First-principles data

crystal  space group  case  method  remark  result
non-crystalline InGaZnO4 formed by cooling at 3 kelvin per picosecond  -  O atom (of a hydroxyl; neighbours Ga at 1.83 Å (which has 4 O), Zn at 1.97 Å (5 O); H at 1.002 Å; 1.0 Å from the defect) at interstitial H (charge -1; as a hydroxyl; nearest metals Ga at 2.4 Å, Zn at 2.4 Å, In at 2.5 Å, In at 2.8 Å and Ga at 3.3 Å)  LAK on r2SCAN geometries  such values missed their lab check; a learned potential made the glass; it may ionize in a larger cell; metals trap two of the electrons, and in HSE06 such forms are almost never as stable as charge +1; includes a lasting rearrangement of the glass  quadrupole coupling C_Q of ¹⁷O 5.74 MHz; field-gradient asymmetry η 0.68
monoclinic ZrO2  P21/c  Hf on Zr's site next to Si on Zr's site, charge -1, spin 1/2, about C1 symmetry, nucleus: Hf with 7 O at 2.04 to 2.26 Å, part of the defect, 3.45 Å from the atom with the most spin  DFT-HSE06  the isotropic part lacks core polarization  principal ¹⁷⁷Hf hyperfine value (smallest in size) 13.6 MHz; principal ¹⁷⁷Hf hyperfine value (middle in size) 14.0 MHz; principal ¹⁷⁷Hf hyperfine value (largest in size) 16.8 MHz
TaN  P-62m  dissolved Ge, rich limits set by the pure elements or spontaneous vacancies, ignoring other compounds  PBEsol on r2SCAN geometries  the same calculation in r2SCAN missed its lab check; may not be converged with the cell's size; this route is in doubt  equilibrium activation energy of diffusion by Ta vacancies, from its most stable site (Ta-rich) 7.48 eV; equilibrium activation energy of diffusion by Ta vacancies, from its most stable site (N-rich) 4.79 eV
substitutional Rh at a top-layer Si site of the Si/Ti-terminated Ti5Si3(0001) surface  -  -  rev-vdW-DF2  this method missed its lab check on pure metals  substitution energy (Rh taken from solid Rh, Si returned to solid Si) 0.64 eV; segregation energy (from the like site 5.1 Å deep, negative if this site is favored) -0.47 eV
CH3OH on the Ru(0001) surface at a cod precoverage of 1.3 molecules nm⁻²  -  1.59 nm² cell, cod: 1,5-cyclooctadiene  rev-vdW-DF2  this method missed its lab check on clean surfaces  adsorption energy (negative if bound) -0.61 eV
rutile TiO2  P42/mnm  Ga on Ti's site next to a vacancy of O, charge +2, spin 1/2, about C1 symmetry, nucleus: Ti with 6 O at 1.87 to 2.14 Å, 2.14 Å from the atom with the most spin  DFT-HSE06  -  principal ⁴⁷Ti hyperfine value (smallest in size) 2.65 MHz; principal ⁴⁷Ti hyperfine value (middle in size) 3.02 MHz; principal ⁴⁷Ti hyperfine value (largest in size) 3.21 MHz; core-polarization part of the isotropic ⁴⁷Ti hyperfine coupling -0.97 MHz
SiH2Cl on Si-terminated NiSi2(111) with 8.7 Cl atoms per nm² preadsorbed  -  cell cross-section 1.15 nm^2  optB88-vdW//rev-vdW-DF2  the same calculation in rev-vdW-DF2 missed its lab check on clean surfaces; the surface itself rearranges; the layer rearranges into a higher form than its reference, and a lower one may exist  formation energy (against SiH4(g), HCl(g) and H2(g)) -0.19 eV; change in adsorption energy from the clean surface (positive if weaker) 1.40 eV
bare Pt(111)  -  ordered monolayer of the phosphonic acid C11H26NO3P (R-PO(OH)2 → RPO3H* + ½ H2, R = 11-aminoundecyl)  r2SCAN+rVV10 on rev-vdW-DF2 geometries  not checked against measurements; a small difference, which magnifies errors; at one density or more, includes a rearrangement of the surface  reaction energy per added molecule (on going from 4.28 to 5.00 per nm², negative if favourable) -2.6 eV
zinc-blende GaP  F-43m, #216  defect pair of a Si-for-Ga substitution and the P vacancy, charge -1, spin 1/2, about C1 symmetry, nucleus: P with 4 Ga at 2.35 to 2.40 Å, 2.4 Å from the atom with the most spin, mean of 2 alike  r2SCAN on HSE06 geometries  a lower, rearranged state exists; the isotropic part lacks core polarization  isotropic ³¹P hyperfine coupling a 104 MHz; axial ³¹P hyperfine coupling b (A∥ = a + 2b) 12.0 MHz
the reaction CCHCO* → CCHC* + O* on Ir(100)  -  -  harmonic transition-state theory on rev-vdW-DF2  this method missed its lab check on barriers  log10 of the forward rate constant in s⁻¹ (200 °C) -0.8; log10 of the forward rate constant in s⁻¹ (300 °C) 1.4; log10 of the forward rate constant in s⁻¹ (400 °C) 3.0; log10 of the backward rate constant in s⁻¹ (300 °C, per site at unit coverages) 7.9
vitreous ZrSiO4  -  one triplet O2 molecule, at one cell's bottleneck, in a ring of 2 Zr, 4 Si and 6 O atoms, centred 1.7 Å from the nearest atom of the undisturbed glass, closest contact O to O 2.41 Å  rev-vdW-DF2 on r2SCAN+rVV10 geometries  not checked against measurements; a learned potential made the glass; the search can miss sites where the gas takes an electron or reacts  barrier to permeation (highest point of the easiest path through the glass, relative to the free gas) 2.17 eV; barrier to diffusion (highest point of the easiest path through the glass, relative to the lowest site) 2.34 eV
antipolar Pbca phase of HfO2 with Sc substituted on 6.25% of the cation sites and 1.56% of the O sites vacant for charge compensation  -  epitaxially strained to the (111) plane of the polar phase at -1% biaxial strain, in its own lowest-energy orientation, single Hf30Sc2O63 SQS  HSE06 on r2SCAN+rVV10 geometries  not checked against measurements  energy relative to the polar Pca21 film -15.5 meV per formula unit